DFT results

rev-vdW-DF2 run on BP (boron phosphide) (space group P6₃/mmc), nanosheet, 2 layers finished: electron affinity (EA) = 4.9 eV